Task: estimate the B3LYP-D4/C-PCM with no outer waters result for [Cd(C₃H₂O₄)₂(H₂O)₃]²⁻(aq) (octahedral, singlet, ligand bound by 3 carboxyl O; ligand, in any protonation state: malonate).
Answer: O–H distance for the bond involving the most positive hydrogen atom 0.971 Å, E_ZPE 472.3 kJ/mol and CN of Cd 6

Task: estimate the B3LYP-D4/C-PCM with no outer waters result for the aqueous [MoO(C₆H₅O₇)(H₂O)₂] complex (distorted octahedral, doublet, ligand bound by 1 alcohol O and 2 carboxyl O, protonated at carboxyl O; ligand, in any protonation state: citrate).
Answer: O–H distance for the bond involving the most positive hydrogen atom 0.974 Å, E_ZPE 450.6 kJ/mol and CN of Mo 6

Task: estimate the B3LYP-D4/C-PCM with no outer waters result for Y(H₃SiO₄)₂(H₂O)₆⁺ (aq) (dodecahedral, singlet, ligand bound by 2 O, protonated at O ×6; ligand, in any protonation state: silicate).
Answer: O–H distance for the bond involving the most positive hydrogen atom 0.970 Å, E_ZPE 634.0 kJ/mol and CN of Y 8

Q: What does B3LYP-D4/C-PCM with no outer waters give for aqueous [Co(C2H3O2)(OH)(H2O)4]⁺ (octahedral, singlet, ligand bound by 1 carboxyl O; ligand, in any protonation state: acetate)?
A: The O–H distance for the bond involving the most positive hydrogen atom is 0.974 Å, the E_ZPE is 441.6 kJ/mol and the CN of Co is 6.

Q: What does B3LYP-D4/C-PCM with no outer waters give for the dication [Fe(C₂H₃N₃)₂(H₂O)₄]²⁺ in water (octahedral, quintet, ligand bound by 2 ring N, protonated at ring N ×2; ligand, in any protonation state: 1,2,4-triazole)?
A: The O–H distance for the bond involving the most positive hydrogen atom is 0.971 Å, the E_ZPE is 581.8 kJ/mol and the CN of Fe is 6.

Task: estimate the B3LYP-D4/C-PCM with no outer waters result for Cu(C₅H₈NO₂)(H₂O)₄⁺ (aq) (octahedral, doublet, ligand bound by 1 amine N and 1 carboxyl O; ligand, in any protonation state: L-prolinate).
Answer: O–H distance for the bond involving the most positive hydrogen atom 0.972 Å, E_ZPE 608.2 kJ/mol and CN of Cu 6

Q: What does B3LYP-D4/C-PCM with no outer waters give for aqueous [Sn(C2H8N2)(C2H9N2)(OH)]²⁺ (distorted seesaw, singlet, ligand bound by 3 amine N, protonated at amine N; ligand, in any protonation state: ethylenediamine)?
A: The O–H distance for the bond involving the most positive hydrogen atom is 0.969 Å, the E_ZPE is 668.1 kJ/mol and the CN of Sn is 4.

Task: estimate the B3LYP-D4/C-PCM with no outer waters result for the aqueous [Cu(NO₃)(OH)(H₂O)₄] complex (octahedral, doublet, ligand bound by 1 O; ligand, in any protonation state: nitrate).
Answer: O–H distance for the bond involving the most positive hydrogen atom 0.972 Å, E_ZPE 327.6 kJ/mol and CN of Cu 6

Task: estimate the B3LYP-D4/C-PCM with no outer waters result for the dication [Cr(C₄H₅O₆)(H₂O)₄]²⁺ in water (octahedral, quartet, ligand bound by 1 alcohol OH and 1 carboxyl O, protonated at alcohol O, carboxyl O and coordinated alcohol O; ligand, in any protonation state: L-tartrate).
Answer: O–H distance for the bond involving the most positive hydrogen atom 0.974 Å, E_ZPE 545.1 kJ/mol and CN of Cr 6